First-principles data

At the r²SCAN level, a free-standing 1.96 nm thick (0001) film of Ta2N (space group P-3m1) (12 atomic layers, both faces Ta-terminated and cut 1.26 Å above the next N layer, 300 K, current along [1-100]) (remark: not checked against measurements) shows a ballistic conductance per width (Fermi level shifted by -0.2 eV) of 12.8 G₀/nm, a ballistic conductance per width (Fermi level shifted by -0.1 eV) of 14.1 G₀/nm, a ballistic conductance per width (Fermi level shifted by +0.1 eV) of 14.4 G₀/nm and a ballistic conductance per width (Fermi level shifted by +0.2 eV) of 14.7 G₀/nm.
According to ωB97X-D3(BJ), gaseous Mg(OH)(acac) (name: (acetylacetonato)(hydroxo)magnesium) has a shortest Mg-O distance (center to ligand) of 1.784 Å, a longest Mg-O distance (center to ligand) of 1.937 Å, a smallest O-Mg-O angle of 93 degrees and a largest O-Mg-O angle of 136 degrees.